DFT results

Sc₀.₇₅Ti₀.₂₅Au₄ (I4/m, tetragonal), statistically disordered mixed crystal; r²SCAN; mean separation between nearest-neighbor titanium and gold atoms: 2.88 Å; mean separation between nearest-neighbor scandium and gold atoms: 2.91 Å
CoIrAl9 (P21/c), random alloy; r²SCAN; mean separation between nearest-neighbor cobalt and aluminum atoms: 2.45 Å; mean separation between nearest-neighbor iridium and aluminum atoms: 2.54 Å